{"formula": "wurtzite ZnO", "sg": "P63mc", "case": "C_O center, charge -1, spin 1/2, about C1 symmetry, nucleus: Zn with 1 C at 1.97 Å and 3 O at 2.00 to 2.04 Å, 1.97 Å from the atom with the most spin", "xc": "r2SCAN on HSE06 geometries", "remark": "the isotropic part lacks core polarization", "isotropic part of the zinc-67 hyperfine coupling [MHz]": 45.7, "⁶⁷Zn dipolar hyperfine coupling T (A∥ = a_iso + 2T) [MHz]": 6.36}
{"formula": "diamond cubic Si", "sg": "Fd-3m", "case": "Zn_Si-H_i, charge 0, spin 1/2, about C1 symmetry, nucleus: Zn with 1 H at 1.75 Å and 3 Si at 2.33 to 2.39 Å, part of the defect, 2.39 Å from the atom with the most spin", "xc": "DD-PBE0 on HSE06 geometries", "remark": "probably depends on the cell's size; the isotropic part lacks core polarization", "isotropic part of the zinc-67 hyperfine coupling [MHz]": -15.8, "⁶⁷Zn dipolar hyperfine coupling T (A∥ = a_iso + 2T) [MHz]": 8.97}
{"formula": "ZnGaInO4", "sg": "P2/m", "case": "Ga_Zn-Zn_Ga, Ga and Zn ordered in rows, charge +1, spin 1/2, about C1 symmetry, nucleus: Zn with 4 O at 1.93 to 2.05 Å, part of the defect, 2.49 Å from the atom with the most spin", "xc": "PBEsol on HSE06 geometries", "remark": "the isotropic part lacks core polarization", "isotropic part of the zinc-67 hyperfine coupling [MHz]": -14.4, "⁶⁷Zn dipolar hyperfine coupling T (A∥ = a_iso + 2T) [MHz]": 4.03}
{"formula": "β-Si3N4", "case": "Zn_Si center, charge 0, spin 1, about Cs symmetry, nucleus: Zn with 4 N at 1.89 to 1.99 Å, part of the defect, 1.95 Å from the atom with the most spin", "xc": "DD-PBE0 on HSE06 geometries", "remark": "the isotropic part lacks core polarization", "isotropic part of the zinc-67 hyperfine coupling [MHz]": -17.6, "⁶⁷Zn dipolar hyperfine coupling T (A∥ = a_iso + 2T) [MHz]": -0.82}